Simulation summary

When Cs2TaNbO6 (space group Pmm2) (-3.6% biaxial strain in the (001) plane, other dimensions held) is calculated with WC, the electron effective mass is 0.50 m_0.